Computed values

| compound | space group | case | method | mean tensile surface stress (τ11 + τ22)/2 [N/m] |
|---|---|---|---|---|
| Mg5Rh(100) | C2/m | outermost layer Mg, subsurface Mg and MgRh | DFT (r2SCAN) | 0.4 |
| Ba3SrNb2O9(0001) | P63/m | outermost layer a half-occupied layer of Sr, subsurface 3 O | DFT (r2SCAN) | 0.1 |
| Sr2CuGaO3S(001) | P4/nmm | outermost layer O, subsurface Sr | DFT (r2SCAN) | 1.7 |
| BaNi2Al5 | Immm | (100) surface, ending in BaNi2Al5 over BaNi2Al5 | DFT (r2SCAN) | 1.4 |